{"formula": "melt-quenched amorphous InGaZnO4 (quench rate 270 K/ps)", "case": "Ga atom (bonded to 4 O at 1.80 to 1.91 Å), undefected host, quenched structure no. 2", "xc": "HSE06 on r²SCAN geometries", "remark": "such values missed their lab check; a learned potential made the glass", "quadrupole interaction constant C_Q of the ⁷¹Ga nucleus [MHz]": 20.8}
{"formula": "Ga2O3 (amorphous)", "case": "Ga atom (bonded to 5 O and 1 H; to 5 O without the defect; 2.06 Å from the defect) at interstitial H (charge -1; as H on metal; nearest metals Ga at 1.6 Å, Ga at 2.1 Å, Ga at 2.8 Å, Ga at 2.8 Å and Ga at 3.5 Å)", "xc": "r²SCAN", "remark": "such values missed their lab check; a learned potential made the glass; usually not the lowest form at this charge", "quadrupole interaction constant C_Q of the ⁷¹Ga nucleus [MHz]": 9.9, "quadrupole asymmetry parameter η": 0.89}
{"formula": "indium gallium oxide (amorphous, 1 In per 2 Ga)", "case": "Ga atom (bonded to 4 O; 3.30 Å from the defect) (the higher in coupling of 2 such) at an O vacancy (charge +2; the missing O was bonded to 4 Ga; nearest metals Ga at 2.1 Å, Ga at 2.1 Å, Ga at 2.1 Å, Ga at 2.2 Å and Ga at 3.3 Å)", "xc": "r²SCAN", "remark": "such values missed their lab check; a learned potential made the glass; the sign means little, as η is near 1", "quadrupole interaction constant C_Q of the ⁷¹Ga nucleus [MHz]": 8.2, "quadrupole asymmetry parameter η": 0.90}
{"formula": "indium gallium oxide (amorphous, 1 In per 1 Ga)", "case": "Ga atom (bonded to 4 O; 3.95 Å from the defect) at an O vacancy (charge +2; the missing O was bonded to 2 In and 1 Ga; nearest metals In at 2.2 Å, In at 2.4 Å, Ga at 2.8 Å, Ga at 3.1 Å and Ga at 3.4 Å)", "xc": "HSE06 on r²SCAN geometries", "remark": "such values missed their lab check; a learned potential made the glass; includes a lasting rearrangement of the glass", "quadrupole interaction constant C_Q of the ⁷¹Ga nucleus [MHz]": 18.2}
{"formula": "amorphous In-Ga-Zn oxide (In:Ga:Zn = 1:3:2)", "case": "Ga atom (bonded to 5 O; 3.84 Å from the defect) at an O vacancy holding one H (charge +1; as H on metal; the missing O was bonded to 2 In, 1 Ga and 1 Zn; nearest metals In at 2.1 Å, In at 2.2 Å, Ga at 2.2 Å, Zn at 2.6 Å and Zn at 3.6 Å)", "xc": "HSE06 on r²SCAN geometries", "remark": "such values missed their lab check; a learned potential made the glass", "quadrupole interaction constant C_Q of the ⁷¹Ga nucleus [MHz]": -12.2}
{"formula": "amorphous In-Ga-Zn oxide (In:Ga:Zn = 1:1:2)", "case": "Ga atom (bonded to 4 O at 1.82 to 1.87 Å), defect-free, quenched sample 5", "xc": "r²SCAN", "remark": "such values missed their lab check; a learned potential made the glass; the sign means little, as η is near 1", "quadrupole interaction constant C_Q of the ⁷¹Ga nucleus [MHz]": -7.8, "quadrupole asymmetry parameter η": 0.94}
{"formula": "indium gallium oxide (amorphous, 2 In per 1 Ga)", "case": "Ga atom (bonded to 5 O; 3.92 Å from the defect) at interstitial H (charge +1; as a hydroxyl; nearest metals In at 2.5 Å, In at 2.6 Å, Ga at 2.6 Å, In at 2.6 Å and In at 2.7 Å)", "xc": "LAK on r²SCAN geometries", "remark": "such values missed their lab check; a learned potential made the glass", "quadrupole interaction constant C_Q of the ⁷¹Ga nucleus [MHz]": 10.0}
{"formula": "amorphous In-Ga-Zn oxide (In:Ga:Zn = 4:2:3)", "case": "Ga atom (neighbours O at 1.80, 1.84 and 1.93 Å; H at 1.58 Å; nearest metal Zn at 2.95 Å; 1.58 Å from the defect) at an O vacancy holding one H (charge +1; as H on metal; the missing O was bonded to 1 In, 1 Ga and 2 Zn; nearest metals Ga at 1.7 Å, Zn at 2.1 Å, In at 2.5 Å, Zn at 2.8 Å and Zn at 3.5 Å)", "xc": "HSE06 on r²SCAN geometries", "remark": "such values missed their lab check; a learned potential made the glass", "quadrupole interaction constant C_Q of the ⁷¹Ga nucleus [MHz]": 23.4, "quadrupole asymmetry parameter η": 0.40}